{"compound": "calcium mercury bromide CaHgBr2", "space_group": "R-3m", "system": "(11-20)-oriented surface, 18.7 Å film", "method": "HSE06", "remark": "doubtful: the result may owe much to the strain of another method's geometry", "electron affinity [eV]": 2.34}